[r2SCAN+rVV10] monoclinic Sb2Se3 (antimony selenide) (P2_1/c): energy above the ground-state hull = 25 meV per atom, cohesive energy per atom = 3.00 eV atom⁻¹, density ρ = 5.57 g cm⁻³, ΔH_f (incl. SOC) = -0.257 eV atom⁻¹ [expt.: Sb2Se3 (Pnma): cohesive energy = 2.82 eV per atom (heats of formation), formation enthalpy = -30.5 kcal/mol (298 K, high-temperature calorimetry); Sb2Se3 (orthorhombic, Pnma): density = 5.84 g/cm³]